orthorhombic CoNiF4 (cobalt nickel fluoride) [No. 65]; LAK; theoretical band gap: 1.9 eV
cubic PbMoO3 (lead molybdenum oxide) [No. 221], in the unit cell of PbBiO3; SevenNet-l3i5 (machine-learned potential); elastic constant C11: 42.68 GPa; elastic constant C12: 131.6 GPa; elastic constant C44: 31.90 GPa
rhombohedral ordered LiTa0.5Nb0.5O3 [No. 146]; DFT-PBEsol; hole mass (harmonic mean over directions): 2.109 m_e
trigonal AlGaCO [No. 156], +3.6% uniaxial strain parallel to [0001]; MACE-MPA-0 (machine-learned potential) (remark: doubtful: it relaxed to a cell whose proportions differ from the given one's by over 8%; without LO-TO splitting); highest zone-center phonon: 652 cm⁻¹
ScIn2AlO6 [R3], +2% uniaxial strain along [0001], other dimensions held; DFT-PBE (remark: doubtful); hole mass (harmonic mean over directions): 2.088 m_e
monoclinic YAl3O6 (yttrium aluminum oxide) [No. 12]; MACE-MPA-0 (machine-learned potential); lowest optical phonon at the zone centre (negative if imaginary): 129.6 cm⁻¹
tetragonal YIn4N5 (yttrium indium nitride) [No. 87], biaxial ε_∥ = +1.5%, (001) plane; DFT-PBEsol; electron effective mass: 0.10 electron masses
monoclinic YScTa2O8 (yttrium scandium tantalum oxide) [No. 8]; DFT-PBEsol (remark: doubtful); electron effective mass: 1.98 electron masses